formula	symmetry	case	method	remark	result
bare (0001) face of beta-Si₃N₄	-	surface Si atom (bonded to 3 N, and to C of the adsorbate; 0.2 Å below the adsorbate-free surface's top heavy atom) beside intact adsorbed HfCp(NMe2)3, coverage 0.67 per nm²	r2SCAN+rVV10	the surface is metastable, as it has a lower form; partly dissociated, with a bond stretched by over 18%; at best metastable, as a reacted form is lower	shortest Si-N bond distance 1.70 Å; max. Si-N bond distance 1.83 Å; Si(surface)-C(adsorbate) bond distance 1.92 Å
bare Ru(0001)	-	band of the antisymmetric N-C stretch of CH3 bonded to N (mixed with the rock of CH3 bonded to N; one mode per cell) at the reacting site after the step SiMe3* → SiMe2* + Me* (earlier: SiMe3(NMe2) dissociates at its bond to NMe2), 1.0 nm² cell	r2SCAN+rVV10	the product may have lower forms	d_avg of the bonds involved in the stretching mode 1.462 Å; k_∥ (Cartesian, interatomic, along the bond) 18.4 eV/Å²; relative weight of the specified vibration in the band 59 %
HZO (HfZrO₄)	No. 7	Sr_Hf–V_O pair, an ordered alloy, in its lowest form at each charge	HSE06 hybrid DFT	not checked against measurements	P_min (q = -2, E_F at VBM), lowest principal value of the elastic dipole tensor P_ij (P > 0 for expansion) 9.4 eV; elastic dipole P_mid (intermediate eigenvalue, positive for outward expansion of the crystal), charge -2, E_F = VBM 16.0 eV; largest principal value of the elastic dipole tensor in charge state -2 with the Fermi level at the VBM (positive for lattice expansion) 20.4 eV
Al(C2H5)Cl2 adsorbed on Al-terminated Ni2Al3(10-11)	-	-	detailed balance with unit sticking on optB88-vdW//rev-vdW-DF2	the same calculation in rev-vdW-DF2 missed its lab check on binding energies	log10 of the desorption rate constant in s⁻¹ at 200 °C -8.4; log10 of the desorption rate constant in s⁻¹ at 300 °C -3.9; log10 of the desorption rate constant in s⁻¹ at 400 °C -0.8